r2SCAN + a Boltzmann size-effect model run on fluorite-type AuGa2, monocrystalline with (110) top facet, current flow in the plane of that facet and normal to [1-10], zero surface specularity (remark: not checked against measurements; its bulk resistivity comes from a calculation that missed its lab check) finished: ρ(295 K) of a square wire, w = h = 5 nm = 28.4 μΩ cm, ρ(295 K) of a square wire, w = h = 10 nm = 19.6 μΩ cm, ρ(295 K) of a square wire, w = h = 20 nm = 14.9 μΩ cm
RPBE//r2SCAN+rVV10 run on stepped 4H-SiC(000-1) surface with bilayer steps, H-terminated except at the reaction site, reaction SiHCl3(g) → SiHCl2* + Cl* (dissociative adsorption; SiHCl2 goes to the C atom and Cl to the Si atom) at an atom of a step's edge and a top atom bonded to it (bare Si and bare C), surface supercell of 2.62 nm² (remark: r2SCAN+rVV10 missed its lab check on barriers) finished: activation barrier from the adsorbed state = 0.11 eV, ETS relative to separated reactants = 0.33 eV, reverse activation energy = 2.41 eV, max(Ej − Ei) over all states i and later states j of the reaction path = 0.33 eV
r2SCAN ΔSCF run on low-density a-InGaZnO4 model with ρ = 5.24 g·cm⁻³, In atom (with a share of the trapped electrons; neighbours O at 2.10, 2.13 and 2.25 Å; nearest metal In at 3.03 Å; 3.24 Å from the defect) at an O vacancy holding one H (charge -1; as H on metal; the missing O was bonded to 2 Ga and 2 Zn; nearest metals Ga at 1.8 Å, Zn at 2.5 Å, Ga at 2.9 Å, In at 3.3 Å and Zn at 3.5 Å) (remark: not checked against measurements; a learned potential made the glass; it may ionize in a larger cell; metals trap two of the electrons, and in HSE06 such forms are almost never as stable as charge +1; includes a lasting rearrangement of the glass; without the cell's charged background, about 0.2 eV higher per unit of positive charge) finished: XPS chemical shift ΔEb of the In 3d level relative to its mean in the defect-free film = -1.05 eV
harmonic transition-state theory on optB88-vdW//rev-vdW-DF2 run on cyclo[C(CHCH2)CHCHCHCH]* + * → cyclo[C(CHCH)CHCHCHCH]* + H* over Ru(10-11) (remark: the same calculation in rev-vdW-DF2 missed its lab check on barriers) finished: log10(k1/s⁻¹), forward step, T = 200 °C = 9.3, log10(k1/s⁻¹), forward step, T = 300 °C = 10.0, log10(k1/s⁻¹), forward step, T = 400 °C = 10.5, log10(k_rev/s⁻¹) at 300 °C, per site at unit coverages = 7.5
LDA on rescaled PBEsol geometries run on cubic Mo (Im-3m), step along the [0-11] direction, of the type produced by an offcut toward (100), on the (211)-oriented surface, obtained from the unreconstructed stepped (311) surface with single-layer steps and 7.2 Å terraces (remark: such dipoles came out smaller than the few measured ones) finished: step-induced dipole moment μ per edge repeat (μ > 0 lowers the work function) = 0.150 D
DFT-LDA run on LaAlO3 crystallized in a perovskite lattice, (001)-oriented film under -1% biaxial strain, space group I4/mcm (remark: not checked against measurements) finished: strain energy relative to the unstrained cell = 8.2 meV per formula unit, mean in-plane stress σ∥ (tension positive) = -3.2 GPa
scalar-relativistic r2SCAN run on an isolated pair of neutral He and Au atoms, lowest electronic state found, spin-unrestricted finished: net number of unpaired electrons at 0.1 Å = 1, net number of unpaired electrons at 0.125 Å = 1, net number of unpaired electrons at 0.15 Å = 1, net number of unpaired electrons at 0.2 Å = 1, net number of unpaired electrons at 0.25 Å = 1, net number of unpaired electrons at 0.3 Å = 1
DFT-LDA run on 1L-SnTe in the SnS-type phase, at +4% strain along the armchair axis with the other axis held, in a form with the polar displacement turned along the zigzag axis, on the polar form's lattice (remark: not checked against measurements) finished: E − E_polar = 9.18 meV per 4-atom cell
r2SCAN+rVV10 run on amorphous HfO2 with an initial OH coverage of 6.7 nm⁻², after substitution of 5.0 OH/nm² by Cl, cell area 1.20 nm² (remark: a rebuilt layer, which a real surface needn't reach; one patch of a glass that a learned potential made) finished: mean Bader charge of added Cl bonded to 2 Hf = -0.68 e, average Cl-Hf distance for added Cl with 2 bonded Hf neighbors = 2.608 Å
rev-vdW-DF2 on r2SCAN+rVV10 geometries run on Ru adatom on free-standing graphene with a F-passivated six-atom pore (one ring missing), one F on each of the 6 rim atoms (remark: not checked against measurements; a trap on the path costs more to leave; the highest hop lies on one face, not in the crossing) finished: penetration barrier through the sheet from the landing site = 1.14 eV
B2GP-PLYP-D3(BJ)//ωB97X-D3(BJ) run on gaseous PFBr, name: bromofluorophosphorus (remark: not checked against measurements) finished: ionisation energy (vertical) = 8.77 eV, adiabatic ionisation energy = 8.60 eV, E(neutral) − E(anion) with both at the neutral equilibrium geometry = 1.01 eV, adiabatic electron affinity = 1.26 eV, negative-ion vertical detachment energy = 1.44 eV
B2GP-PLYP-D3(BJ)//ωB97X-D3(BJ) run on the gas-phase dissociative electron attachment e⁻ + Al(CF3)Cl2 → Al(CF3)Cl⁻ + Cl (remark: not checked against measurements) finished: 0 K thermochemical limit for the reaction = 2.58 eV
r2SCAN meta-GGA run on a-In-Ga-O (cation ratio In:Ga = 3:1), O atom (bonded to 4 In at 2.14 to 2.35 Å), melt-quench model no. 1, without defects (remark: such values missed their lab check; a learned potential made the glass) finished: electric quadrupole coupling constant C_Q of the O-17 nucleus = -2.02 MHz, asymmetry parameter of the nuclear quadrupole interaction = 0.69
PBE0-D3(BJ) run on gaseous Zr(iPr)(NMe2)3 finished: distance from the central Zr to the ligand C atom = 2.273 Å, distance from the central Zr to the ligand N atom = 2.037 Å, intrinsic atomic orbital (IAO) charge of the central Zr atom = 1.35 e, q_Bader(Zr), central atom = 2.31 e
r2SCAN+rVV10//rev-vdW-DF2 run on orthorhombic RhSi (Pnma), (100)-oriented surface, outer planes as cut: Rh2/Si/Si/Rh2 at depths of 0.0/1.0/1.8/2.8 Å, axes: 5.6 × 3.1 × 6.4 Å (remark: not checked against measurements) finished: E_vac − EF = 4.5 eV
optB88-vdW//rev-vdW-DF2 run on an adlayer of CH2CHCHCH2 on Ir(211), 1.09 nm² cell finished: average E_ads at 0.9 adsorbates/nm², negative for exothermic adsorption = -3.26 eV, average E_ads at 1.8 adsorbates/nm², negative for exothermic adsorption = -3.21 eV, average E_ads at 2.7 adsorbates/nm², negative for exothermic adsorption = -2.80 eV, average E_ads at 3.7 adsorbates/nm², negative for exothermic adsorption = -2.33 eV
PW6B95-D3(BJ)//ωB97X-D3(BJ) run on the gas-phase abstraction MoO2(acac)2 + H → MoO2(CH3C(O)CHC(CH2)O)(acac) + H2, acac: acetylacetonate (remark: the same calculation in ωB97M-V missed its lab check on transition metals' reaction enthalpies) finished: enthalpy change of the reaction at 298 K = -49.6 kJ/mol
r2SCAN ΔSCF on r2SCAN+rVV10 geometries run on CH3-terminated amorphous SiO2 (4.1 Si-CH3 nm⁻²), C atom (in C2H6Al; bonded to 3 H and Al; one of 2 alike) of reacted AlMe3 (split into C2H6Al (on O) and CH3 (on Si)), surface coverage 0.69 nm⁻² (remark: its lab check passed, but had no case like this; one small patch, and a learned potential made the glass; other products may be lower) finished: BE(C 1s) relative to E_vac of the surface prior to adsorption (single-line experimental calibration) = 288.96 eV
RPBE ΔSCF on r2SCAN+rVV10 geometries run on bare, unpassivated NiSi(010) (space group No. 62, Pnma setting, b shortest), C atom (in C5CrO5; bonded to O and Cr, and to Ni of the surface) of reacted Cr(CO)6 (split into C5CrO5 (on Ni and Si) and CO (on Ni)), surface coverage 0.89 nm⁻² (remark: not checked against measurements; the thin slab distorts; the surface is metastable, as it has a lower form; other products may be lower) finished: ΔBE(C 1s) vs. C bonded to O and Cr in Cr(CO)6(g), bare-surface work function added = -2.94 eV
ωB97M(2)//PBE0-D3(BJ) run on the gas-phase reaction AlMe3(AsH3) → AlMe3 + AsH3 (remark: this method missed its lab check) finished: enthalpy of bond dissociation at 298 K = 30.4 kJ/mol
r2SCAN meta-GGA run on cubic GaAs (F-43m), pulled along [111] under a steady isostatic pressure of 8 GPa, otherwise free to deform, stress and strain zeroed after pressurization finished: strain enthalpy at 1% tensile strain = 1.1 meV per atom, strain enthalpy at 2.5% tensile strain = 6.6 meV per atom, strain enthalpy at 5% tensile strain = 26.2 meV per atom, strain enthalpy at 7.5% tensile strain = 58.0 meV per atom, strain enthalpy at 10% tensile strain = 100.4 meV per atom, strain enthalpy at 12.5% tensile strain = 152.4 meV per atom
rev-vdW-DF2 run on Al(CH3CH(CH2)CH3)3Cl/Al3Ti(110) (Al-terminated) finished: Bader charge on the adsorbate (net) = -0.97 e, ΔWF on adsorption, 1.87 nm² per adsorbate = 0.22 eV, ω_max of the adsorbate (harmonic) = 3004 cm^-1
HISS + one-dimensional multiphonon theory with HSE06 coupling run on β-Si3N4 (P63/m), Si on N's site, on the N site with 3 Si neighbours at a mean 1.73 Å, net spin 1 μB at charge +2 and 0 μB at charge +1 (remark: such values missed their lab check badly, and real capture can be far faster) finished: direct non-radiative multiphonon capture cross-section for holes at room temperature, defect initially in charge state +1 = 8.1e-22 cm²
r2SCAN on HSE06 geometries run on diamond cubic Si (Fd-3m), Sn on Si's site next to interstitial N, charge 0, spin 1/2, about Cs symmetry, nucleus: Si with 1 N at 1.73 Å and 3 Si at 2.29 to 2.65 Å, with the most spin (remark: sensitive to the k-mesh) finished: site spin magnetisation (Voronoi-cell integration) = 0.355 electrons
r2SCAN+rVV10 run on Co_5 cluster on TiN(111) with F at 100% of the next-layer N sites, unreacted with the surface (remark: this method missed its lab check; rests on an intact structure that is metastable against reacting with the surface; an idealized termination) finished: energy of the heaped or upright form less the flat-lying form = -0.48 eV
r2SCAN+rVV10 run on Al-doped rutile TiO2 with 2 Al replacing Ti and 1 O vacancy per 16 formula units, lowest arrangement found, (101) film strained 50% of the way to the lattice of IrO2, space group Cm (remark: not checked against measurements; the rutile cell can't hold a distortion that may lower it; functionals give different space groups; for one orientation of the dopants) finished: normalised weight w_O at the valence band edge = 0.98, Ti contribution to the conduction band minimum = 0.95, O contribution to the conduction band minimum = 0.05
optB88-vdW//r2SCAN+rVV10 run on Cu2O(100) slab with 5.6 bridge-bonded OH per nm² (native Cu oxide model), reaction [C2H5O]* + Hf(NMe2)4 → NMe2* + [C2H5O]Hf(NMe2)3 (Hf(NMe2)4 = tetrakis(dimethylamido)hafnium) at a full inhibitor layer of ethanol (bound by EtOH + OH* → C2H5O* + H2O; 5.6 per nm²), supercell area of 1.43 nm² (remark: not checked against measurements; in the adsorbed product the ligand only bridges to the surface) finished: reaction energy from the separated reactants to the adsorbed products = 1.14 eV
HSE06-D3(BJ)//r2SCAN+rVV10 run on clean rutile TiO2(110) surface, etch step CCl4(g) → CCl2 (on 1 O) + 2 Cl (each on 1 Ti) (CCl4 breaking its C-Cl bond), cell area 1.15 nm² (remark: not checked against measurements; sensitive to the slab's thickness; the saddle may be that of another motion) finished: intrinsic activation energy (relative to the adsorbed reactant) = 1.32 eV, transition state energy with respect to the separated reactants = 0.50 eV, reverse activation energy = 3.31 eV, largest cumulative energy rise between any state and a later one on the reaction pathway = 1.32 eV
DFT-LDA run on boron-doped wurtzite GaN (6.25% of cation sites), no applied stress, one quasirandom Ga45B3N48 supercell, single-domain homogeneous reversal by way of the h-BN-type structure (remark: the same calculation in r2SCAN+rVV10 missed its lab check; real films switch at far lower fields) finished: intrinsic coercive field from max. dE/dP along the path, forward switching = 39.2 MV/cm, intrinsic coercive field from the maximum slope of the switching path, backward = 39.2 MV/cm
ωB97M(2)//PBE0-D3(BJ) run on gas-phase reaction CH3CH(CH3)NCHCH3 → CH3CHCH3 + CH3CHN (remark: not checked against measurements) finished: reaction enthalpy ΔrH at T = 298 K = 321.1 kJ/mol
RPBE//rev-vdW-DF2 run on surface-bound PH on (10-11)-oriented hexagonal MoSi2 with silicon termination (remark: the same calculation in rev-vdW-DF2 missed its lab check) finished: E_f (vs. PH3(g), H2(g)) = -0.56 eV
r2SCAN on HSE06 geometries run on wurtzite ZnO, Pt_Zn, charge +2, spin 1, about C3v symmetry, nucleus: O with 1 Pt at 2.03 Å and 3 Zn at 2.05 Å, 2.03 Å from the atom with the most spin (remark: the ground state is unsure) finished: e²qQ/h for ¹⁷O = -5.56 MHz, site spin magnetisation (Voronoi-cell integration) = 0.021 electrons